| Crystal | Space group | Case | Theory | Misfit strain for the best simple lattice match to Fe(110) [%] | MCIA on the iron (110) substrate for mismatch up to 2% [Å²] |
|---|---|---|---|---|---|
| half-Heusler LiMgSb | F-43m | substrate: Fe(110) | r²SCAN+rVV10 | 12.5 | 58 |